When mobile holes (h⁺) in SrAg2O2 [I4_1/amd, No. 141] is calculated with r2SCAN + spin-orbit coupling, the Seebeck coefficient at 900 K (doping 1e+18 per cm³) is 769 μV/K, the Seebeck coefficient at 900 K (doping 1e+19 per cm³) is 571 μV/K, the Seebeck coefficient at 900 K (doping 1e+20 per cm³) is 374 μV/K and the Seebeck coefficient at 900 K (doping 1e+21 per cm³) is 186 μV/K. We ran r²SCAN on Mg2ZnSe2S [Cmc2_1, No. 36] (for T = 600 K) and found that its cubic forces at classical thermal displacements percent of harmonic is 30, its four phonon percent of heat carrying phonons scattering is 21 and its tunnelling percent of conductivity is 4. When RbFe2S3 [Cmcm, No. 63] (for T = 600 K) is calculated with r²SCAN, the frequency below which heat is carried (50%) is 75 cm-1 and the frequency below which heat is carried (90%) is 193 cm-1. We ran r²SCAN on Zn2InTaN4 [Pmn21] and found that its largest shear thickness coupling k2 is 3.4 %, its largest clamped film e31f is 0.72 C/m² and its largest harvesting figure is 4.3 GPa.